DFT-PBE predicts that CdZn5O6 in Pmm2 has a hole eff. mass (directional harmonic avg.) of 0.237 m_e. DFT (LDA) gives ordered AlP0.25As0.75 in Amm2 a hole eff. mass (directional harmonic avg.) of 0.257 m_e. DFT-PBE predicts that barium aluminum tantalate in P4/mmm (remark: doubtful) has a hole eff. mass (directional harmonic avg.) of 1.512 m_e. DFT-PBEsol predicts that α-PbO2-type SnO2 in Pbcn (remark: doubtful) has a hole eff. mass (directional harmonic avg.) of 2.244 m_e. DFT (LDA) gives Sn3SeO6 in P-1 (+0.8% biaxial strain in the (001) plane) (remark: doubtful) a hole eff. mass (directional harmonic avg.) of 2.299 m_e. DFT-r2SCAN predicts that AlB3P4 in Imm2 (remark: doubtful) has a hole eff. mass (directional harmonic avg.) of 0.448 m_e. DFT-PBE predicts that Tl2LiScF6 in Fm-3m (at 6 GPa) (remark: doubtful) has a hole eff. mass (directional harmonic avg.) of 1.294 m_e. DFT-PBE predicts that KAg2PS4 in I-42m (+1% biaxial strain in the (100) plane) has a hole eff. mass (directional harmonic avg.) of 0.726 m_e.